Computed values

compound, space group, system, functional, remark, result
TiZrN, C2/m, "(010) surface, 7.9 Å thick", r²SCAN, -, workfunction 3.1 eV
ordered Cd₀.₈Hg₀.₂O, C2/m, "S-on-O substitution (next to 6 Cd), site fraction 1/15", r²SCAN, -, density of electronic states g(E) within roughly 0.4 eV on either side of the Fermi level 0.273 states/eV per atom
AuBa₄PSeS, Pm, -, r²SCAN, -, conduction-band effective mass 1.10 m_e
Ga3AlAs2Sb2, Cmm2, "neutral Al-on-As antisite, 32-atom cell, from the pure elements", r2SCAN+D3(BJ)-ATM, -, formation enthalpy 2.5 eV
PtIrSi, F4̄3m, -, r²SCAN, -, cell volume per atom 15 Å^3/atom
Tl₂PdF₅, P4/mmm, "neutral F self-interstitial, 32-atom supercell", r²SCAN, -, largest host-atom relaxation distance 0.423 angstrom
In₃Au₂, -, "(0001)-oriented film, about 13 Å thick, with tin in place of the outermost indium", GGA-PBEsol, -, computed E_gap 0.0 eV
YCaSe₂F, P4/nmm, "(100) surface, 7.9 Å thick", HSE, doubtful: it includes the strain energy of another functional's geometry, surface energy 0.6 J m-2